Relaxed structures from a DFT study of these cases:
- an S vacancy with added 2 H near the interface of amorphous Al2O3 on monolayer MoS2
- an S vacancy near the interface of amorphous Al2O3 on monolayer MoS2

They can include metastable forms and reference structures, such as a clean host or a free molecule. Learned potentials proposed many of the starting structures, and made any amorphous part.

A periodic cell (Al60H10Mo16O94S31, charge +2), relaxed in r2SCAN+rVV10:
211
Lattice="12.6898 0 0 0 10.9897 0 0 0 19.6064" pbc="T T T"
S 3.784 1.415 1.52
S 6.975 1.391 1.549
S 5.406 4.102 1.488
S 3.801 6.902 1.507
S 6.979 6.901 1.528
S 2.148 9.71 1.486
S 5.384 9.653 1.51
S 10.125 1.42 1.583
S 0.571 1.47 1.634
S 2.194 4.215 1.586
S 8.567 4.158 1.571
S 11.732 4.183 1.586
S 0.646 6.892 1.562
S 10.14 6.912 1.578
S 8.535 9.645 1.571
S 11.666 9.673 1.568
Mo 5.364 5.882 3.019
Mo 3.694 8.779 2.998
Mo 2.193 0.524 3.087
Mo 5.361 0.483 3.081
Mo 8.532 0.485 3.127
Mo 11.7 0.502 3.142
Mo 3.806 3.247 3.075
Mo 6.965 3.223 3.102
Mo 10.142 3.255 3.14
Mo 2.297 6.05 3.121
Mo 8.533 5.991 3.115
Mo 11.735 6.014 3.134
Mo 6.928 8.719 3.1
Mo 10.116 8.741 3.136
Mo 0.603 8.765 3.071
Mo 0.631 3.299 3.167
H 4.038 6.089 4.159
H 3.253 7.549 4.162
S 3.79 1.418 4.63
S 5.375 4.136 4.644
S 6.866 6.87 4.627
S 5.287 9.605 4.605
S 2.184 9.656 4.597
S 0.626 1.43 4.677
S 6.932 1.392 4.662
S 10.12 1.412 4.682
S 2.277 4.231 4.665
S 8.534 4.159 4.675
S 11.723 4.198 4.674
S 0.684 6.949 4.65
S 10.121 6.914 4.676
S 8.505 9.636 4.675
S 11.721 9.645 4.672
H 1.83 10.636 6.578
H 8.284 7.032 6.763
H 9.117 2.415 7.218
H 3.227 2.398 7.277
O 2.244 2.698 7.292
O 11.312 3.636 7.309
O 2.255 10.958 7.383
O 10.512 9.244 7.638
O 4.69 2.108 7.736
O 11.613 6.687 7.662
O 8.482 6.969 7.708
O 12.323 0.724 7.787
O 0.724 8.986 7.819
O 9.462 1.818 7.891
O 6.612 4.631 7.99
O 1.035 5.425 8.018
O 3.812 4.857 8.077
Al 11.965 5.006 8.108
Al 1.335 1.377 8.154
Al 11.312 2.163 8.225
Al 10.188 7.64 8.18
Al 11.977 9.968 8.192
Al 0.754 7.235 8.274
O 2.697 7.649 8.275
Al 5.211 3.679 8.381
Al 2.15 4.117 8.428
Al 2.517 9.456 8.446
O 4.505 9.962 8.421
Al 7.085 6.149 8.61
O 5.576 7.205 8.573
Al 5.126 0.685 8.675
Al 3.916 6.483 8.749
O 6.79 1.159 9.102
O 0.452 2.826 9.087
Al 8.5 1.509 9.377
Al 5.493 8.798 9.369
O 2.315 1.172 9.618
O 11.519 4.949 9.838
O 10.06 7.34 9.887
O 10.881 2.038 9.98
O 0.206 7.407 9.973
O 11.991 10.001 9.981
O 9.331 0.145 10.139
O 2.551 3.818 10.124
O 5.191 3.458 10.172
O 6.856 9.429 10.234
O 2.132 9.733 10.21
O 7.56 6.276 10.312
O 4.815 0.63 10.48
O 3.641 6.229 10.501
Al 1.518 2.437 10.6
O 7.968 2.665 10.632
Al 11.655 3.443 10.734
Al 11.171 0.376 10.803
Al 11.487 6.535 10.753
Al 3.089 0.237 10.938
Al 6.153 2 10.855
O 4.619 8.632 10.891
Al 0.557 8.933 10.893
Al 3.924 4.517 11.09
Al 8.199 10.204 11.072
Al 8.881 7.257 11.315
O 0.156 0.974 11.357
Al 3.389 7.616 11.633
Al 5.59 10.025 11.748
O 0.413 3.311 11.796
Al 6.779 5.708 11.783
O 9.128 8.942 11.847
O 7.01 0.264 11.986
O 2.554 1.747 12.11
Al 8.762 3.222 12.074
O 10.465 3.673 12.055
O 10.193 6.357 12.099
O 1.729 8.015 12.122
O 12.519 5.785 12.229
O 5.261 5.041 12.263
O 12.014 8.499 12.283
O 3.873 10.437 12.411
O 10.608 10.929 12.485
O 5.82 2.367 12.618
O 2.813 4.457 12.617
O 7.646 4.42 12.699
O 7.678 6.902 12.739
Al 0.728 1.603 12.905
Al 10.525 9.207 13.032
Al 0.945 4.506 13.073
Al 10.883 5.078 13.113
Al 0.428 7.251 13.118
O 8.77 1.894 13.203
O 6.158 9.104 13.197
O 3.969 7.195 13.318
Al 7.031 1.332 13.616
Al 3.161 2.785 13.591
Al 10.27 1.141 13.701
Al 6.03 3.908 13.681
O 1.372 0.103 13.791
Al 3.111 10.895 13.87
Al 3.326 5.668 14.017
O 11.96 1.629 14.063
O 1.424 2.935 14.108
Al 8.037 5.844 14.119
O 1.505 5.956 14.128
Al 4.862 8.459 14.177
O 12.126 4.436 14.293
O 9.581 4.948 14.328
O 4.279 3.97 14.47
O 9.414 8.737 14.47
O 3.696 1.376 14.646
O 12.048 7.23 14.642
O 6.82 2.706 14.821
O 6.486 5.348 14.817
Al 7.448 9.213 14.761
O 6.91 10.981 14.799
O 3.599 9.557 14.931
O 11.669 9.825 14.869
Al 0.2 0.051 15.089
O 9.738 0.515 15.21
Al 12.541 2.919 15.369
O 5.981 8.317 15.51
Al 0.011 5.73 15.653
O 8.387 6.689 15.739
O 3.58 5.939 15.828
Al 10.064 7.216 15.772
Al 9.866 4.443 16.039
Al 12.491 8.457 15.963
Al 9.99 9.885 16.013
O 10.754 2.911 16.207
Al 4.389 4.412 16.234
O 1.073 9.734 16.245
O 0.45 1.381 16.252
Al 4.036 1.524 16.398
O 10.965 5.769 16.406
O 8.205 9.718 16.436
O 0.632 4.2 16.462
Al 2.823 9.605 16.511
Al 7.021 0.113 16.646
Al 6.982 2.849 16.588
Al 7.043 5.61 16.609
O 0.922 7.096 16.603
Al 9.806 1.492 16.67
O 3.314 3.102 16.818
O 8.293 4.231 16.784
O 10.857 8.444 16.762
O 5.691 1.407 16.882
O 8.119 1.532 17.141
O 5.865 4.182 17.064
Al 2.583 6.695 17.125
O 2.973 0.283 17.194
Al 5.518 8.172 17.201
O 3.586 8.226 17.339
O 10.546 0.098 17.469
Al 1.919 3.904 17.606
Al 1.312 0.847 17.667
O 6.276 6.75 17.71
O 5.902 9.887 17.691
H 11.274 10.973 18.099
O 2.527 5.378 18.242
H 5.322 10.366 18.293
O 1.472 2.432 18.554
H 0.403 9.927 18.711
O 0.391 10.884 18.785
H 0.942 2.456 19.364

A periodic cell (Al60H10Mo16O94S31, charge +2), relaxed in r2SCAN+rVV10:
211
Lattice="12.6898 0 0 0 10.9897 0 0 0 19.6064" pbc="T T T"
S 2.835 3.778 1.446
S 6.037 3.761 1.418
S 1.252 6.488 1.441
S 4.428 6.501 1.359
S 7.6 6.463 1.424
S 5.989 9.243 1.434
S 2.854 9.251 1.45
S 4.423 0.998 1.464
S 7.602 0.994 1.473
S 10.781 0.988 1.499
S 9.197 3.73 1.48
S 12.36 3.741 1.491
S 10.771 6.487 1.481
S 9.191 9.236 1.471
S 12.343 9.231 1.512
S 1.256 0.994 1.557
Mo 6.008 0.077 3.024
Mo 9.177 0.074 3.043
Mo 7.593 2.836 3.026
Mo 1.276 2.855 3.05
Mo 4.443 2.868 2.988
Mo 2.879 5.624 2.956
Mo 5.978 5.595 2.95
Mo 9.176 5.565 3.029
Mo 12.372 5.582 3.038
Mo 1.28 8.309 3.021
Mo 4.43 8.282 2.966
Mo 7.57 8.305 2.987
Mo 2.861 0.075 3.051
Mo 12.353 0.071 3.07
Mo 10.777 2.822 3.055
Mo 10.76 8.309 3.051
H 4.429 6.502 3.942
S 2.905 3.84 4.529
S 5.988 3.807 4.546
S 7.53 6.488 4.539
S 5.984 9.187 4.548
S 1.265 1.003 4.601
S 4.441 1.032 4.573
S 7.584 0.997 4.59
S 10.759 0.988 4.617
S 9.177 3.739 4.6
S 12.374 3.756 4.594
S 1.32 6.496 4.569
S 10.759 6.479 4.595
S 2.887 9.178 4.567
S 9.145 9.216 4.585
S 12.368 9.209 4.606
H 2.219 2.89 6.354
H 1.952 10.616 6.576
H 8.386 6.94 6.78
H 9.183 2.362 7.213
O 2.258 2.674 7.294
O 11.394 3.605 7.329
H 3.908 2.07 7.434
O 2.361 10.914 7.398
O 10.59 9.209 7.62
O 11.691 6.669 7.699
O 8.567 6.92 7.732
O 12.402 0.691 7.81
O 4.816 2.024 7.8
O 0.806 8.952 7.848
O 9.531 1.783 7.901
O 6.697 4.583 8.037
O 3.865 4.776 8.13
Al 12.014 4.981 8.126
O 1.097 5.388 8.054
Al 1.393 1.302 8.2
Al 11.364 2.13 8.218
Al 10.263 7.632 8.208
Al 12.035 9.922 8.208
Al 0.811 7.199 8.303
O 2.77 7.596 8.299
O 4.616 9.885 8.445
Al 5.297 3.688 8.481
Al 2.151 4.069 8.535
Al 2.574 9.395 8.468
Al 7.179 6.107 8.645
O 5.647 7.131 8.605
Al 5.264 0.54 8.771
Al 3.975 6.424 8.782
O 6.872 1.148 9.099
O 0.603 2.803 9.11
Al 8.584 1.482 9.4
Al 5.585 8.713 9.414
O 2.454 1.159 9.611
O 11.593 4.919 9.862
O 10.131 7.321 9.915
O 10.998 2.01 9.986
O 0.286 7.374 10.004
O 12.062 9.957 9.989
O 9.411 0.128 10.163
O 5.263 3.391 10.225
O 2.636 3.774 10.193
O 6.941 9.404 10.247
O 2.214 9.705 10.222
O 7.634 6.251 10.347
O 4.907 0.566 10.528
O 3.711 6.187 10.534
Al 1.6 2.377 10.645
O 8.042 2.631 10.658
Al 11.294 0.345 10.82
Al 11.728 3.422 10.77
Al 11.56 6.511 10.779
Al 6.243 1.952 10.924
O 4.708 8.58 10.93
Al 0.626 8.911 10.911
Al 3.155 0.193 10.966
Al 3.997 4.482 11.149
Al 8.286 10.179 11.099
O 0.293 0.925 11.36
Al 8.96 7.239 11.354
Al 3.461 7.579 11.668
O 0.486 3.279 11.828
Al 6.857 5.685 11.823
Al 5.663 9.987 11.786
O 9.207 8.924 11.89
O 7.079 0.248 11.996
O 2.649 1.715 12.138
Al 8.829 3.195 12.105
O 10.532 3.641 12.081
O 10.267 6.324 12.12
O 1.803 7.99 12.144
O 5.337 5.012 12.295
O 12.593 5.756 12.25
O 12.087 8.47 12.303
O 3.935 10.389 12.437
O 10.702 10.911 12.495
O 5.887 2.336 12.666
O 2.886 4.431 12.662
O 7.713 4.387 12.729
O 7.757 6.875 12.774
Al 0.793 1.577 12.921
Al 1.013 4.478 13.097
Al 10.949 5.052 13.14
Al 0.499 7.223 13.135
Al 10.618 9.194 13.082
O 8.834 1.863 13.227
O 6.23 9.079 13.228
O 4.037 7.163 13.354
Al 3.23 2.754 13.629
Al 10.338 1.113 13.714
Al 7.1 1.31 13.665
Al 6.102 3.884 13.725
O 1.442 0.079 13.806
Al 3.178 10.866 13.895
O 12.023 1.607 14.07
O 1.492 2.904 14.132
Al 3.389 5.641 14.06
Al 8.104 5.824 14.159
O 1.57 5.93 14.156
Al 4.933 8.435 14.203
O 12.19 4.407 14.312
O 9.647 4.923 14.356
O 4.35 3.938 14.511
O 9.477 8.706 14.505
O 3.76 1.344 14.681
O 12.112 7.198 14.657
Al 7.506 9.194 14.792
O 6.965 10.962 14.832
O 6.898 2.687 14.86
O 6.553 5.325 14.851
O 11.731 9.788 14.851
O 3.669 9.533 14.959
Al 0.261 0.014 15.091
O 9.805 0.482 15.222
Al 12.6 2.889 15.381
O 6.045 8.285 15.539
Al 0.071 5.703 15.671
O 8.453 6.658 15.78
Al 10.125 7.195 15.8
O 3.637 5.901 15.868
Al 12.554 8.425 15.969
Al 10.033 9.857 16.046
Al 9.926 4.42 16.07
O 10.814 2.884 16.225
O 1.136 9.698 16.233
O 0.499 1.345 16.253
Al 4.449 4.378 16.276
Al 4.097 1.49 16.434
O 11.029 5.747 16.43
O 0.689 4.172 16.474
Al 2.88 9.575 16.532
O 8.259 9.687 16.469
Al 7.047 2.826 16.626
Al 7.105 5.588 16.649
O 0.979 7.068 16.626
Al 7.083 0.087 16.673
Al 9.867 1.462 16.683
O 8.357 4.209 16.825
O 10.93 8.427 16.778
O 5.751 1.384 16.919
O 3.372 3.066 16.864
O 5.927 4.156 17.102
O 3.018 0.255 17.226
O 8.184 1.505 17.164
Al 2.636 6.666 17.156
Al 5.579 8.144 17.228
O 3.64 8.196 17.363
O 10.591 0.067 17.49
Al 1.969 3.875 17.621
Al 1.349 0.817 17.674
O 5.946 9.867 17.709
O 6.331 6.723 17.75
H 11.351 10.943 18.086
O 2.569 5.346 18.271
H 5.351 10.356 18.287
O 1.454 2.413 18.558
H 0.406 9.864 18.652
O 0.39 10.82 18.723
H 0.783 2.528 19.245

A periodic cell (Al60H10Mo16O94S31, net moment 2 μB), relaxed in r2SCAN+rVV10:
211
Lattice="12.6898 0 0 0 10.9897 0 0 0 19.6064" pbc="T T T"
S 3.024 3.527 1.442
S 6.193 3.5 1.419
S 1.399 6.299 1.448
S 4.593 6.273 1.352
S 7.783 6.264 1.427
S 6.188 9.018 1.432
S 4.597 0.75 1.464
S 1.438 0.762 1.535
S 7.77 0.765 1.476
S 10.939 0.777 1.498
S 9.357 3.514 1.478
S 12.52 3.534 1.491
S 10.933 6.273 1.48
S 2.991 9.023 1.45
S 9.358 9.025 1.469
S 12.515 9.015 1.513
Mo 3.026 5.392 2.937
Mo 6.157 5.354 2.929
Mo 4.6 8.072 2.945
Mo 1.446 2.629 3.024
Mo 4.614 2.606 2.996
Mo 7.757 2.607 3.02
Mo 10.94 2.608 3.049
Mo 9.342 5.35 3.024
Mo 12.536 5.374 3.034
Mo 1.43 8.1 3.038
Mo 7.757 8.093 2.997
Mo 10.923 8.1 3.044
Mo 3.03 10.827 3.045
Mo 6.181 10.828 3.024
Mo 9.348 10.846 3.045
Mo 12.515 10.85 3.062
H 4.596 6.274 3.873
S 3.071 3.603 4.526
S 6.151 3.576 4.55
S 7.692 6.264 4.545
S 1.434 0.788 4.58
S 4.61 0.776 4.576
S 7.748 0.774 4.591
S 10.926 0.78 4.614
S 9.335 3.523 4.589
S 12.553 3.538 4.576
S 1.488 6.274 4.578
S 10.922 6.265 4.588
S 3.057 8.95 4.581
S 6.151 8.95 4.557
S 9.321 9.002 4.585
S 12.52 9.006 4.602
H 2.283 2.895 6.357
H 2.084 10.73 6.53
H 8.404 6.838 6.74
H 9.031 2.028 7.03
O 2.176 2.701 7.307
O 11.369 3.596 7.323
H 3.878 2.055 7.419
O 2.347 10.944 7.438
O 11.671 6.671 7.705
O 8.554 6.901 7.703
O 10.559 9.22 7.655
O 12.364 0.701 7.812
O 9.453 1.699 7.832
O 4.775 2.027 7.804
O 0.781 8.956 7.865
O 6.673 4.58 8.044
Al 11.24 2.091 8.118
O 3.841 4.783 8.12
Al 11.991 4.975 8.103
O 1.07 5.397 8.067
Al 1.343 1.327 8.208
Al 10.235 7.627 8.189
Al 12.015 9.926 8.204
Al 0.778 7.2 8.295
O 2.743 7.601 8.311
Al 2.534 9.4 8.45
O 4.6 9.882 8.434
Al 5.268 3.693 8.46
Al 2.13 4.085 8.53
Al 7.163 6.11 8.615
O 5.627 7.132 8.594
Al 5.24 0.536 8.745
Al 3.955 6.431 8.763
O 6.847 1.139 9.084
O 0.57 2.836 9.175
Al 8.566 1.465 9.379
Al 5.562 8.713 9.395
O 2.407 1.169 9.622
O 11.575 4.905 9.843
O 10.909 1.996 9.895
O 10.111 7.309 9.902
O 0.259 7.371 10.004
O 12.043 9.964 9.992
O 9.376 0.107 10.157
O 5.251 3.395 10.21
O 2.642 3.789 10.182
O 6.917 9.395 10.238
O 2.187 9.711 10.218
O 7.614 6.255 10.322
O 4.882 0.57 10.507
O 3.704 6.192 10.524
O 8.024 2.619 10.63
Al 1.611 2.407 10.654
Al 11.771 3.36 10.672
Al 11.24 0.349 10.793
Al 11.539 6.48 10.754
Al 3.134 0.194 10.948
Al 6.224 1.953 10.898
O 4.681 8.587 10.911
Al 0.596 8.907 10.904
Al 3.993 4.489 11.138
Al 8.26 10.161 11.097
O 0.202 0.984 11.347
Al 8.95 7.226 11.335
Al 3.438 7.584 11.65
O 0.489 3.302 11.824
Al 6.848 5.675 11.796
Al 5.638 9.985 11.767
O 9.194 8.911 11.877
O 7.056 0.24 11.981
O 10.552 3.596 12.018
O 2.626 1.717 12.128
Al 8.837 3.185 12.062
O 10.246 6.287 12.097
O 1.781 7.988 12.135
O 12.577 5.761 12.243
O 5.327 5.013 12.285
O 12.071 8.482 12.312
O 3.915 10.395 12.42
O 10.666 10.913 12.48
O 5.866 2.331 12.644
O 2.877 4.432 12.652
O 7.707 4.372 12.682
O 7.749 6.861 12.749
Al 0.75 1.597 12.906
Al 1 4.486 13.094
Al 10.944 5.003 13.095
Al 0.474 7.226 13.133
Al 10.6 9.205 13.083
O 8.815 1.862 13.193
O 6.213 9.069 13.201
O 4.021 7.169 13.332
Al 7.085 1.307 13.642
Al 3.208 2.753 13.629
Al 10.316 1.117 13.701
Al 6.083 3.877 13.711
O 1.409 0.084 13.757
Al 3.147 10.864 13.876
Al 3.381 5.643 14.042
O 11.995 1.617 14.06
O 1.475 2.904 14.127
Al 8.109 5.795 14.12
O 1.557 5.934 14.143
Al 4.918 8.438 14.187
O 12.179 4.399 14.299
O 9.635 4.863 14.312
O 4.331 3.933 14.508
O 9.447 8.703 14.483
O 3.728 1.336 14.668
O 12.092 7.196 14.657
O 6.885 2.678 14.833
O 6.553 5.315 14.806
Al 7.491 9.19 14.775
O 11.684 9.798 14.843
O 6.938 10.956 14.806
O 3.671 9.547 14.942
Al 0.263 10.969 15.074
O 9.758 0.486 15.197
Al 12.578 2.87 15.381
O 6.03 8.289 15.519
Al 0.044 5.688 15.669
O 8.455 6.628 15.734
O 3.63 5.917 15.831
Al 10.115 7.187 15.775
Al 9.899 4.4 16.042
Al 12.537 8.41 15.987
Al 10.01 9.858 16.032
O 1.154 9.638 16.093
O 0.488 1.315 16.239
O 10.79 2.867 16.215
Al 4.386 4.376 16.293
Al 4.057 1.469 16.428
O 11 5.727 16.401
O 8.231 9.681 16.443
O 0.661 4.155 16.47
Al 2.865 9.569 16.515
Al 7.012 2.81 16.603
Al 7.081 5.568 16.606
O 0.95 7.035 16.633
Al 7.049 0.076 16.655
Al 9.836 1.445 16.675
O 3.325 3.039 16.838
O 8.327 4.189 16.787
O 10.899 8.414 16.758
O 5.719 1.375 16.883
O 8.148 1.493 17.141
O 5.894 4.146 17.054
Al 2.623 6.66 17.134
O 2.964 0.243 17.216
Al 5.559 8.131 17.212
O 3.624 8.184 17.327
O 10.546 0.04 17.461
Al 1.938 3.853 17.627
Al 1.305 0.823 17.704
O 6.315 6.705 17.692
O 5.911 9.855 17.681
H 11.346 10.87 18.01
O 2.624 5.308 18.199
H 5.441 10.287 18.403
O 0.253 10.723 18.502
O 1.415 2.408 18.561
H 0.376 10.184 19.288
H 0.868 2.53 19.355

A periodic cell (Al60H10Mo16O94S31, charge -1, net moment 1 μB), relaxed in r2SCAN+rVV10:
211
Lattice="12.6898 0 0 0 10.9897 0 0 0 19.6064" pbc="T T T"
S 3.549 1.754 1.525
S 6.717 1.779 1.524
S 9.888 1.767 1.533
S 1.942 4.451 1.484
S 5.123 4.508 1.503
S 8.288 4.514 1.522
S 11.468 4.504 1.508
S 3.547 7.239 1.49
S 0.324 7.283 1.453
S 6.737 7.272 1.494
S 9.865 7.274 1.511
S 1.98 9.986 1.521
S 5.17 10.028 1.485
S 8.32 10.025 1.513
S 11.448 10.007 1.544
S 0.345 1.745 1.593
Mo 1.891 6.306 2.994
Mo 5.152 6.378 3.027
Mo 11.466 6.354 3.043
Mo 3.63 9.071 3.016
Mo 1.97 0.826 3.081
Mo 5.139 0.846 3.075
Mo 11.461 0.835 3.108
Mo 8.299 0.857 3.083
Mo 0.364 3.596 3.09
Mo 3.53 3.598 3.071
Mo 6.699 3.609 3.081
Mo 9.884 3.609 3.077
Mo 8.295 6.35 3.07
Mo 0.363 9.062 3.062
Mo 6.741 9.108 3.059
Mo 9.882 9.096 3.09
H 4.261 7.683 4.048
H 2.866 6.853 4.255
S 3.55 1.756 4.62
S 6.706 1.776 4.644
S 9.879 1.782 4.638
S 1.955 4.541 4.614
S 8.291 4.52 4.636
S 11.469 4.546 4.61
S 5.092 4.574 4.619
S 0.384 7.236 4.601
S 6.699 7.274 4.629
S 9.89 7.257 4.626
S 2.012 9.909 4.571
S 5.144 9.988 4.628
S 8.3 10.015 4.644
S 11.487 9.985 4.647
S 0.38 1.752 4.652
H 1.993 10.664 6.543
H 8.306 6.977 6.76
H 8.985 1.838 7.007
H 3.165 2.324 7.29
O 11.344 3.507 7.321
O 2.198 2.635 7.351
O 2.245 10.909 7.451
O 11.618 6.576 7.692
O 8.488 6.89 7.709
O 10.508 9.144 7.666
O 12.304 0.639 7.822
O 9.404 1.606 7.842
O 4.682 2.043 7.776
O 0.717 8.892 7.853
O 6.623 4.553 8.009
Al 11.184 2.015 8.135
O 3.835 4.794 8.084
Al 11.972 4.883 8.109
O 1.041 5.339 8.05
Al 1.292 1.313 8.217
Al 10.196 7.545 8.182
Al 11.962 9.87 8.208
Al 0.732 7.139 8.28
O 2.704 7.573 8.291
Al 5.226 3.606 8.389
Al 2.184 4.067 8.444
Al 2.481 9.375 8.444
O 4.53 9.896 8.411
Al 7.099 6.072 8.601
O 5.596 7.137 8.565
Al 5.134 0.613 8.674
Al 3.938 6.42 8.745
O 6.803 1.072 9.115
O 0.453 2.757 9.218
Al 5.512 8.733 9.344
Al 8.522 1.399 9.393
O 2.313 1.102 9.657
O 11.546 4.823 9.849
O 10.805 1.928 9.899
O 10.076 7.213 9.894
O 0.214 7.305 9.994
O 11.988 9.9 10
O 2.609 3.765 10.13
O 9.33 0.029 10.167
O 5.239 3.402 10.192
O 6.873 9.343 10.231
O 2.134 9.647 10.218
O 7.564 6.186 10.311
O 4.827 0.553 10.487
O 3.686 6.16 10.505
Al 1.599 2.4 10.639
O 7.992 2.566 10.634
Al 11.765 3.249 10.649
Al 11.508 6.394 10.746
Al 11.167 0.282 10.8
Al 3.098 0.145 10.933
Al 6.173 1.924 10.857
O 4.631 8.572 10.859
Al 0.548 8.845 10.893
Al 3.972 4.448 11.097
Al 8.205 10.092 11.093
Al 8.908 7.135 11.313
O 0.078 0.944 11.383
Al 3.4 7.568 11.605
Al 5.602 9.941 11.735
O 0.478 3.254 11.829
Al 6.804 5.6 11.788
O 9.143 8.824 11.848
O 7.024 0.177 11.988
O 10.543 3.515 12.018
O 2.575 1.664 12.127
Al 8.819 3.122 12.057
O 10.215 6.216 12.098
O 1.742 7.938 12.12
O 5.278 4.968 12.309
O 12.552 5.705 12.252
O 12.034 8.417 12.317
O 3.879 10.336 12.396
O 10.602 10.826 12.5
O 5.83 2.283 12.627
O 2.861 4.36 12.616
O 7.681 4.308 12.672
O 7.717 6.79 12.735
Al 0.722 1.548 12.898
Al 10.532 9.109 13.026
Al 0.998 4.434 13.091
Al 10.933 4.925 13.084
Al 0.462 7.169 13.131
O 8.793 1.802 13.197
O 6.189 9.02 13.174
O 4.006 7.14 13.259
Al 7.053 1.248 13.616
Al 3.191 2.706 13.626
Al 10.293 1.053 13.706
Al 6.032 3.816 13.726
O 1.385 0.028 13.763
Al 3.123 10.802 13.851
Al 3.432 5.582 13.969
O 11.975 1.555 14.079
O 1.455 2.851 14.135
Al 8.098 5.714 14.091
O 1.576 5.867 14.131
Al 4.904 8.368 14.158
O 12.171 4.351 14.31
O 9.621 4.778 14.3
O 4.279 3.898 14.533
O 9.454 8.63 14.469
O 3.738 1.267 14.623
O 12.125 7.155 14.673
O 6.846 2.607 14.823
O 6.547 5.252 14.786
Al 7.48 9.139 14.75
O 6.94 10.899 14.798
O 3.655 9.48 14.914
O 11.681 9.756 14.92
Al 0.25 10.933 15.089
O 9.753 0.44 15.216
Al 12.564 2.822 15.381
O 6.027 8.244 15.493
Al 0.037 5.637 15.665
O 3.735 6.002 15.706
O 8.443 6.553 15.714
Al 10.087 7.139 15.78
Al 9.873 4.348 16.035
Al 12.533 8.367 16.003
Al 10.033 9.808 16.026
O 1.157 9.592 16.13
O 10.78 2.824 16.231
O 0.493 1.279 16.25
Al 4.083 1.407 16.371
Al 4.266 4.414 16.412
O 10.983 5.676 16.385
O 8.246 9.617 16.422
O 0.641 4.109 16.5
Al 2.878 9.524 16.495
Al 7.064 0.014 16.646
Al 6.974 2.749 16.59
Al 7.043 5.492 16.572
Al 9.831 1.399 16.689
O 0.971 6.964 16.652
O 3.294 2.923 16.77
O 8.295 4.124 16.774
O 10.887 8.346 16.776
O 5.726 1.298 16.877
O 5.843 4.085 17.024
Al 2.685 6.641 17.004
O 8.14 1.442 17.145
O 3.002 0.184 17.182
Al 5.571 8.078 17.186
O 3.64 8.155 17.322
O 10.56 10.987 17.477
Al 1.953 3.747 17.585
Al 1.36 0.775 17.676
O 6.295 6.636 17.665
O 5.955 9.779 17.694
O 2.921 5.153 17.895
H 11.331 10.831 18.058
H 5.49 10.193 18.432
O 1.507 2.338 18.572
O 0.323 10.74 18.578
H 0.596 10.208 19.328
H 0.979 2.337 19.4
